Calculated properties

formula & space group & theory & result \\
\hline
In3IrNa3O8 & R-3m & r2SCAN & net magnetic moment μ 0.07 μ_B/atom \\
Bi2Pd3Pt & Immm & r2SCAN & 450 nm reflectance 61 %; 550 nm reflectance 65 %; 633 nm reflectance 65 %; 650 nm reflectance 65 % \\
VCo4Ni2 & P1 & r2SCAN & plasma frequency ωp 2.70 eV; √⟨v_F²⟩ 1.88 ×10⁵ m/s; ρ0 × λ 15.6 ×10⁻¹⁶ Ω m²; ωp,min 2.44 eV; Drude plasma energy (maximum over directions) 3.08 eV; ρλ product along the best axis 12.7 ×10⁻¹⁶ Ω m² \\
AlSc2 & P63/mmc & r2SCAN & ρλ figure of merit along the worst transport axis 20.3 ×10⁻¹⁶ Ω m²; spin polarization of the current 28 % \\
Al5BaSr2 & P63/mmc & r2SCAN & Sr NQCC (absolute value) 8.61 MHz; frequency of the uppermost Sr NQR line 1.43 MHz \\
C10H16ClNO & P21 & r²SCAN+rVV10 & computed electronic band gap 4.39 eV \\
F4Ir & Fdd2 & HSE06 & computed electronic band gap 1.81 eV \\
Cr5Se2Te6 & C2/m & r2SCAN & number of electrons in occupied 4p states per Se atom 4.6; mean energy of the filled selenium 4p states measured from the Fermi level -2.77 eV \\
SbTi & Cmcm & r2SCAN & ρλ figure of merit along the worst transport axis 51.4 ×10⁻¹⁶ Ω m² \\
Ca2Rh5InGa2 & P4/mbm & r2SCAN & CIELAB lightness L* 77; a* (CIELAB colour) 1; b* coordinate in CIELAB colour space 8; C* value in CIELAB color space 8 \\
BaInMg2Ni & P4/mmm & r2SCAN & bare intraband plasma frequency ħω_p 2.71 eV; lowest-energy plasmon 10.28 eV; solar absorptivity of the opaque material 51 %; visible transmittance T_vis at a film thickness of 10 nm 20 %; energy width ΔE of the hyperbolic window 0.00 eV; absorptive part ε2 of the interband dielectric function averaged from 800 to 2500 nm 16 \\
MoP2O7 & P21/c & r²SCAN+U & volume magnetization μ0M 0.17 T \\
Ba2AuTe2F2 & P-4m2 & r²SCAN+rVV10 & dip position in the reflection spectrum 600 nm; reflectivity at the dip 15 % \\
BaPtAs & P213 & r²SCAN+rVV10 & dip position in the reflection spectrum 510 nm; reflectivity at the dip 38 % \\
S3SiSr & C2/m & r2SCAN & shear modulus 18.4 GPa; modulus of elasticity in tension 47.5 GPa; lateral contraction ratio ν 0.29; volumetric mass density 2.98 g/cm³; bulk modulus B 34.8 GPa; elastic anisotropy (universal index) 1.0 \\
OSb2Se2 & C2/m & r²SCAN+rVV10 & in-plane electron effective mass 2.5 m0; DOS effective mass md* of the conduction band 1.2 m0; 300 K effective density of conduction-band states NC 3.3e+19 per cm³; CB1–CB2 separation 0.54 eV; hole eff. mass 1.2 m0; in-plane hole effective mass m*h,∥ 1.0 m0 \\